[DFT (r2SCAN)] TiMo5IrAg in Pmm2, Pb substituting for Ag, 1 in 4: density of states within about 0.4 eV of the Fermi level = 0.935 states/eV per atom
[r2SCAN+rVV10] MoPO4 in Cmcm, vanadium atom occupying a molybdenum lattice site, sublattice concentration 1/8 (remark: not the ground state): net spin moment of the cell = 23 μB, largest spin moment on one atom = 1.977 μB
[DFT-PBEsol] HfPo in P63/mmc, (10-10) surface, film thickness 12.8 Å: density of states within about 0.2 eV of the Fermi level = 0.373 states/eV per atom
[hybrid DFT (HSE06)] Sr2ScTiO6 in C2/m, neutral Sc-on-Sr antisite, 30-atom cell: density of states within about 0.4 eV of the Fermi level = 0.080 states/eV per atom, spin polarisation near the Fermi level = -51.84 %, net spin moment of the cell = 2 μB, largest spin moment on one atom = 0.582 μB
[DFT (r2SCAN)] K3LaF6 in C2/m, (010) surface, 10.0 Å film: electron affinity = 1.55 eV
[MEAM (force field)] Cr3FeCo4 in Fmm2: volume = 11.4 Å³ per atom
[DFT-PBEsol] Ca8Pt5Au in I-4, point defect Sc(Ca) (3-fold site), sublattice concentration 1/16: density of states within about 0.4 eV of the Fermi level = 0.414 states/eV per atom
[hybrid DFT (HSE06)] BaLaAl2Ge2 in P-3m1, (11-20) surface, film thickness 6.4 Å: work function = 3.59 eV